Computed values

According to r2SCAN on r2SCAN+rVV10 geometries, a surface Pt atom (bonded to 9 Pt, and to Al of the adsorbate; 0.1 Å above the adsorbate-free surface's top heavy atom; one of 2 alike) beside the adsorbed product of the step AlMe2(OiPr) → AlMe(OiPr)* + Me* on adsorbate-free Pt(111) (areal coverage of 0.94 per square nanometer) (remark: the program warned about the relaxation's electronic state; the product may have lower forms) has a ground-state q<sub>Bader</sub>(Pt) of -0.46 e and a Bader charge of Pt with the core hole (hole charge included) of -0.34 e.

At the ωB97M-V/SMD//B3LYP-D4 level, the splitting of the silicon–hydrogen bond of SiH(GeH<sub>3</sub>)<sub>2</sub>–H (a cluster mimicking SiGe) by the NH<sub>2</sub>O⁻ anion in water (3 additional explicit H₂O, etchant at 1 mol L⁻¹, associative reaction path) (remark: this method missed its lab check; no saddle was found, so a constrained structure stands in for it) shows an electronic energy ΔE of the first TS (formation of the silicon-oxygen bond) with the isolated reactants as zero of -19.6 kJ mol⁻¹.

At the r2SCAN on HSE06 geometries level, N on O's site next to Ti on In's site in bixbyite In2O3 in Ia-3 (charge +3, spin 1/2, on the In site with 6 O at a mean 2.19 Å, about C1 symmetry, nucleus: N with 1 O at 1.34 Å, 1 Ti at 1.97 Å and 1 In at 2.52 Å, part of the defect and with the most spin) (remark: in a test radical the isotropic part was over 25% off the all-electron value) shows a ¹⁴N Fermi contact hyperfine constant of 41.5 MHz and a dipolar hyperfine coupling T of ¹⁴N (A∥ = A<sub>iso</sub> + 2T) of 32.4 MHz.

At the DFT (LDA) level, rutile TiO2 with 2 La for Ti and 1 W for Ti in 16 formula units (lowest arrangement found, stress-free, space group P1, the ideal rutile cell's axes a ≤ b, single domain at 0 K and fixed strain) (remark: the same calculation in r2SCAN+rVV10 missed its lab check; the rutile cell is partly reconstructed; the rutile cell can't hold a distortion that may lower it; the cell is polar, so this may be a frozen ferroelectric's response; undoped rutile TiO2 comes out much too soft) shows an ε<sub>r</sub> along a between E = −1 and +1 MV/cm of 53.4, a field-induced polarization along a at 1 MV/cm (stiffer sense) of 4.59 μC cm⁻², a stored energy density ∫E dP from 0 to 1 MV/cm along a, in the stiffer sense of 2.27 J/cm³, a P<sub>ind</sub> at 1 MV/cm along the more polarizable of +a and −a of 4.68 μC cm⁻² and an energy-storage density W at E = 1 MV/cm (E ∥ a, softer sense) of 2.35 J/cm³.

According to DFT-r2SCAN, a Zn atom (bonded to 5 O; 3.42 Å from the defect) at interstitial H (charge +1; as a hydroxyl; nearest metals Zn at 2.5 Å, Zn at 2.5 Å, Zn at 2.6 Å, Zn at 2.8 Å and Zn at 2.9 Å) in amorphous Ga-Zn oxide (Ga:Zn = 1:5) (remark: not checked against measurements; a learned potential made the glass; includes a lasting rearrangement of the glass; without the cell's charged background, about 0.2 eV higher per unit of positive charge; with the core hole its sign may differ) has a Zn 1s binding energy shift without final-state effects, relative to the Zn average in the defect-free film of 0.25 eV and a defect-induced initial-state shift in the Zn 1s binding energy of the same atom of 0.20 eV.

At the r2SCAN + T-matrix and Boltzmann transport level, a Ni<sub>C</sub> center in cubic C in Fd-3m (+2 charge state, 1 × 10²⁰ defects per cm³, at 300 K within the relaxation time approximation, excluding scattering by free carriers) (remark: this method missed its lab check on dopants that give free carriers) shows a 50% accumulation frequency of the lattice thermal conductivity of 10 THz and a Λ<sub>ph</sub> at 50% cumulative κ<sub>ph</sub> of 270 nm.

According to r2SCAN on r2SCAN+rVV10 geometries, a free-standing brookite TiO<sub>2</sub>(111) slab with 4 cation layers (indexing cell 9.2 Å × 5.4 Å × 5.1 Å, HF uptake of 4 per 74 Å² per side) (remark: not checked against measurements) has a surface energy (mean of both faces, relative to the crystal and free HF at 0 K) of -0.38 J/m2 and an average adsorption energy E<sub>ads</sub> per HF molecule, referenced to the clean slab (negative if favourable) of -1.588 eV.

At the r2SCAN ΔSCF on r2SCAN+rVV10 geometries level, an N atom (bonded to C and W) of intact adsorbed W(NtBu)2(NMe2)2 on clean β-Si<sub>3</sub>N<sub>4</sub>(0001) surface (areal coverage of 0.67 per square nanometer) (remark: its lab check passed, but had no case like this; the surface is metastable, as it has a lower form; partly dissociated, with a bond stretched by over 18%; less sure, as electrons probably drifted into a level that the hole pulls down) shows a binding energy E<sub>b</sub> of the nitrogen 1s level with respect to the vacuum level of the surface without adsorbates (calibrated to one measured line) of 403.28 eV, a N 1s chemical shift referenced to the substrate's own N 1s line of 0.64 eV and a final-state component of the N 1s CLS (referenced to the substrate line) of -1.04 eV.